Simulation summary

BS3SbSe (Cmcm, no. 63) by r2SCAN+rVV10 => ΔHf -0.07 eV/atom